Task: estimate the DFT-LDA result for SnC3O8 [C2/m, No. 12] (remark: doubtful).
Answer: lattice constant b 4.954 Å and β of the conventional cell 93.70 °